Simulation summary

Formula, System, Functional, Remark, Adsorption energy (negative if bound) [eV], E_ad referenced to 0.5 F2 [eV]
"atomic F adsorbed on hydroxylated monoclinic HfO2(001), with 7.6 bridging OH per nm²", coverage 0.95 per nm², RPBE-D3//r²SCAN+rVV10, not checked against measurements; a bond of the surface opens, -2.51, -1.53